{"formula": "5-layer WS2 slab with the stacking sequence AbA-CaC-AcA-CaC-AbA", "case": "sites lettered from the bottom, anions in capitals", "xc": "rev-vdW-DF2", "remark": "not checked against measurements", "valence band edge E_v relative to the vacuum above the top surface [eV]": -5.422, "energy of the conduction band bottom with the top-side vacuum level set to zero [eV]": -4.357}
{"formula": "AbA/BaB/AcA/CbC/BcB-stacked 5-layer MoS2", "case": "sites lettered from the bottom, anions in capitals", "xc": "DFT (LDA)", "remark": "not checked against measurements", "valence band edge E_v relative to the vacuum above the top surface [eV]": -5.482, "energy of the conduction band bottom with the top-side vacuum level set to zero [eV]": -4.726}
{"formula": "double-layer α-In2Se3 with an AbBcA lower layer (4-fold side down) and a BaCcB upper layer (4-fold side up)", "case": "at +4% biaxial strain, sites lettered from the bottom, anions in capitals", "xc": "rev-vdW-DF2", "remark": "not checked against measurements; rough, as the gap is nearly or fully closed", "valence band edge E_v relative to the vacuum above the top surface [eV]": -5.242, "energy of the conduction band bottom with the top-side vacuum level set to zero [eV]": -5.178}
{"formula": "AbA-BcB-stacked parallel H-MoTe2 bilayer", "case": "under a vertical pressure of 1 GPa, sites lettered from the bottom, anions in capitals", "xc": "optB86b-vdW", "remark": "not checked against measurements", "valence band edge E_v relative to the vacuum above the top surface [eV]": -4.944, "energy of the conduction band bottom with the top-side vacuum level set to zero [eV]": -4.036}
{"formula": "a bilayer of α-In2Se3-type In2S3 (fourfold side up) on α-In2Se3-type In2S3 (fourfold side down) in AbBcA BcAaB stacking", "case": "sites lettered from the bottom, anions in capitals", "xc": "DFT (LDA)", "remark": "not checked against measurements", "valence band edge E_v relative to the vacuum above the top surface [eV]": -5.430, "energy of the conduction band bottom with the top-side vacuum level set to zero [eV]": -4.619}
{"formula": "a 6-layer stack of WSe2 in AbA BcB CaC AbA BcB CaC stacking", "case": "sites lettered from the bottom, anions in capitals", "xc": "rev-vdW-DF2", "remark": "not checked against measurements", "valence band edge E_v relative to the vacuum above the top surface [eV]": -5.168, "energy of the conduction band bottom with the top-side vacuum level set to zero [eV]": -4.203}
{"formula": "4-layer stack of InSe in AbbA BccB AbbA BaaB stacking", "case": "sites lettered from the bottom, anions in capitals", "xc": "rev-vdW-DF2", "remark": "not checked against measurements", "valence band edge E_v relative to the vacuum above the top surface [eV]": -5.637, "energy of the conduction band bottom with the top-side vacuum level set to zero [eV]": -5.036}